1. hexagonal NaScO2 (P63/mmc): DD-r2SCANH difference between the lowest direct and fundamental band gaps (E_dir − E_g) in DD-r2SCANH 0.56 eV
2. ZrAs2O7 (P21/c): DD-r2SCANH with spin-orbit coupling difference between the lowest direct and fundamental band gaps (E_dir − E_g) in DD-r2SCANH 0.02 eV
3. tetragonal ordered Ba0.5Sr0.5F2 (P4/nmm): DD-r2SCANH with spin-orbit coupling difference between the lowest direct and fundamental band gaps (E_dir − E_g) in DD-r2SCANH 0.13 eV
4. monoclinic TlPb2Cl2F5 (C2/m): DD-r2SCANH with spin-orbit coupling difference between the lowest direct and fundamental band gaps (E_dir − E_g) in DD-r2SCANH 0.39 eV